crystal & symmetry & case & theory & average DOS within approximately ±0.2 eV of the Fermi level [states/eV per atom] \\
\hline
Ta6GeSi & Pm-3 & -1% biaxial strain in the (110) plane & r²SCAN & 0.960 \\